First-principles data

DFT (PBE) gives LaRhSb in Pnma a theoretical band gap of 0.00 eV. In the lab, it shows a band gap of 0 eV (a metal, no gap).
DFT (PBE) gives K3AuO2 in P42/mnm a theoretical band gap of 2.13 eV.